CCSD(T)//ωB97X-D3(BJ) predicts that the gas-phase ligand exchange SiHCl3 + SiH3N(CH3)2 → SiCl3N(CH3)2 + SiH4 (remark: not checked against measurements; part of the path wasn't followed, so the barrier may be higher) has an activation enthalpy at 298 K (from separated reactants, singlet path) of 82.1 kJ/mol.
CCSD(T)//PBE0-D3(BJ) predicts that the gas-phase reaction BCl2(NHtBu) → BCl2(NH2) + Me2C=CH2 (remark: not checked against measurements) has an activation enthalpy at 298 K (one step) of 307.8 kJ/mol.
ωB97M-V//PBE0-D3(BJ) gives the gas-phase reaction InMe2(OiPr) → InHMe2 + Me2CO (remark: not checked against measurements) an activation enthalpy at 298 K (one step) of 97.6 kJ/mol, a Gibbs energy of activation at 298 K and 1 bar (one step) of 101 kJ/mol, a Gibbs energy of activation at 500 K and 1 bar (one step) of 102 kJ/mol and a Gibbs energy of activation at 700 K and 1 bar (one step) of 103 kJ/mol.
r2SCAN-D4//ωB97X-D3(BJ) gives the gas-phase reaction CH3CH2OH + Si(OH)(OSiH3)3 → H2O + Si(OSiH3)3(OCH2CH3) (second reactant: a molecular model of a lone silanol; surface modeled: silica) (remark: not checked against measurements) an activation enthalpy at 298 K (from separated reactants, singlet path) of 61.8 kJ/mol.